{"formula": "Ti3CN2", "sg": "Immm", "case": "(011) surface plane, N termination above Ti and N and, on the other side, Ti termination above C", "xc": "r2SCAN", "surface energy averaged over both terminations [J/m2]": 2.81, "isotropic part of the mean tensile surface stress [N/m]": 0.8}